Computed values

Formula & Case & Functional & Remark & Minimum bond distance r$_{min}$(Ga–O) [angstrom] & Maximum Ga–O bond length [angstrom] & Interatomic distance of the Ga-O bond (substrate to adsorbate) [angstrom] \\
\hline
hydroxyl-terminated beta-Ga$_{2}$O$_{3}$ (010) surface carrying 5.8 OH/nm² at terminal sites and 5.8 OH/nm² at bridging sites & surface Ga atom (bonded to 4 O, and to O of the adsorbate; 1.9 Å below the adsorbate-free surface's top heavy atom) beside the adsorbed product of the step OH* + MeOH → OMe* + H2O, coverage 0.73 per nm² & r2SCAN+rVV10 & the product may have lower forms & 1.88 & 2.06 & 1.86 \\